Calculated properties

thermal ALD of W on W(110) from WOF4, then H2, doses: 10 Pa for 2 s then 100 Pa for 10 s, with 5 s purges
functional: a mean-field microkinetic model on optB88-vdW//rev-vdW-DF2 (worse than guessing on published processes)
remark: this model missed its lab check; saturation is unsure, as dense layers rebuild the surface; no growth of W; that may be false, as this functional puts deposition too far uphill; the outcome rests on a by-product's vapour pressure, which is very unsure
net growth per cycle of tungsten at a deposition temperature of 200 °C: 0.00 atoms/nm²